Calculated properties

DFT-LDA gives ScCu2GaO4 in P-3m1 a lowest q = 0 optical phonon frequency ν_opt (minus sign if imaginary) of 50.73 cm⁻¹ and a direction-averaged optical dielectric constant of 6.049.

DFT-LDA gives trigonal W₂HfS₆ in P3m1 (remark: doubtful: it includes the strain energy of another functional's geometry) a ΔH_f of -1.1 eV per atom.

DFT (PBE) gives anatase-type tin dioxide in I4₁/amd a calculated smallest direct gap of 1.606 eV. In experiments on SnO2 (P42/mnm), the band gap is 3.5 eV (approximate).

rigid-ion Morse (force field) predicts that orthorhombic ordered Sr₀.₅Ca₀.₅ZrO₃ in Imm2 (pressurized to 10 GPa) has a V/N of 13 Å³/atom.